DFT results

Formula & Space group & System & Functional & Remark & Result \\
\hline
HfWGeSiO8 & P-1, No. 2 & - & DFT-r2SCAN & - & density of states within about 0.4 eV of the Fermi energy 0.176 states/eV per atom \\
SnTe2 & Fd-3m, No. 227 & - & DFT-PBEsol & - & density of states within about 0.4 eV of the Fermi energy 0.652 states/eV per atom \\
Pt2SeTe3 & P1, No. 1 & - & rev-vdW-DF2 & - & density of states within about 0.4 eV of the Fermi energy 0.356 states/eV per atom \\
Ta5MoC6 & C2/m & at 20 GPa & DFT (LDA) & - & density of states within about 0.4 eV of the Fermi energy 0.319 states/eV per atom \\
HfWN2 & P-6 & - & WC & - & density of states within about 0.4 eV of the Fermi energy 0.158 states/eV per atom \\
ZrTa2C3 & P-3m1 & +3.6% biaxial strain in the (0001) plane & AM05 & - & density of states within about 0.4 eV of the Fermi energy 0.288 states/eV per atom \\
Ag2CuSn & Pm & +1.6% uniaxial strain along [010], other dimensions held & DFT-PBE & - & density of states within about 0.4 eV of the Fermi energy 0.263 states/eV per atom; energy relative to the unstrained structure 1.623 meV atom⁻¹; uniaxial stress (+ tensile, − compressive) 1.823 GPa \\
Fe3SSe2 & P6_3/mmc, No. 194 & - & DFT-PBEsol & doubtful & density of states within about 0.4 eV of the Fermi energy 0.943 states/eV per atom; spin polarisation near the Fermi level -3.81 %; largest on-site spin moment 1.285 Bohr magnetons \\
Zr2TiMoSi8 & P2, No. 3 & - & DFT-PBE & - & density of states within about 0.4 eV of the Fermi energy 0.332 states/eV per atom \\
Ti4SSe7 & P3m1, No. 156 & - & DFT (LDA) & - & density of states within about 0.4 eV of the Fermi energy 0.567 states/eV per atom \\
LuSbAs & C2, No. 5 & - & DFT-PBEsol & - & density of states within about 0.4 eV of the Fermi energy 0.277 states/eV per atom \\
Si6Ge5Sn & P3m1, No. 156 & -1% uniaxial deformation along [0001] & rev-vdW-DF2 & - & density of states within about 0.4 eV of the Fermi energy 0.067 states/eV per atom \\
CoFePt6 & I4/mmm, No. 139 & - & DFT-PBEsol & - & density of states within about 0.4 eV of the Fermi energy 1.201 states/eV per atom; largest on-site spin moment 3.170 Bohr magnetons \\
SnZrSe3Te & P2_1/m, No. 11 & - & PBE+D3(BJ) & - & density of states within about 0.4 eV of the Fermi energy 0.292 states/eV per atom \\
Fe3Co4Ni2Ge3 & P-3m1, No. 164 & in the Fe3Co4Ni2Si3 lattice & DFT-PBE & - & density of states within about 0.4 eV of the Fermi energy 0.896 states/eV per atom; spin polarisation near the Fermi level -49.78 %; largest on-site spin moment 2.748 Bohr magnetons \\
TaW3Mo2N6 & P3m1 & +0.8% biaxial strain in the (0001) plane & DFT-PBEsol & - & density of states within about 0.4 eV of the Fermi energy 0.496 states/eV per atom; energy relative to the unstrained structure 2.679 meV atom⁻¹; mean biaxial stress (tension positive) 5.410 GPa \\